Calculated properties

r2SCAN run on SrCaMgZn (P4mm) finished: bare Drude plasma energy = 4.52 eV, lowest of the three principal unscreened plasma energies = 4.21 eV, position of the lowest plasmon resonance = 9.11 eV, plasmonic FOM (−Re ε/Im ε) at 633 nm = 0.57, percentage of solar radiation absorbed by an opaque slab = 32 %, luminous transmittance T_lum for a 10 nm thin film = 39 %
r2SCAN+U run on F12MgRb2V3 (#12) finished: Drude plasma energy ħΩ_p = 0.61 eV, rms band velocity at the Fermi level = 1.01 ×10⁵ m/s, ρ0λ product = 162 ×10⁻¹⁶ Ω m², lowest Drude plasma frequency = 0.03 eV, ωp,max = 1.06 eV, resistivity × MFP along the best axis = 55.5 ×10⁻¹⁶ Ω m²
r2SCAN run on MgZr5Ni6 (Immm) finished: Drude plasma energy ħΩ_p = 3.19 eV, rms band velocity at the Fermi level = 2.76 ×10⁵ m/s, ρ0λ product = 14.7 ×10⁻¹⁶ Ω m², lowest Drude plasma frequency = 2.62 eV, ωp,max = 3.47 eV, resistivity × MFP along the best axis = 12.5 ×10⁻¹⁶ Ω m²
r2SCAN run on Hf7Ni3 (#186) finished: calculated fundamental gap including spin–orbit effects = 0.00 eV